Calculated properties

| Formula | Symmetry | Theory | Average volume per atom [A^3/atom] |
|---|---|---|---|
| Mn2FePdNi2 | P4mm, #99 | SevenNet-l3i5 (machine-learned potential) | 13.2 |
| MgV2Rh3 | P4/mmm, #123 | r²SCAN+rVV10 | 13.8 |
| PdAl2 | Fm-3m | PBEsol | 17.0 |
| Nb3CN2 | P-62m, #189 | PBEsol | 10.8 |
| TiSbTe | Immm | PET-MAD-S 1.6 (machine-learned potential) | 23.5 |
| AuCu4Zn4 | I4/mmm, #139 | r2SCAN | 13.1 |
| Ba4Ir2CuAu | Pm, #6 | PBEsol | 35.2 |
| ordered CdS0.75Se0.25 | Pmmm, #47 | HSE06 | 21.0 |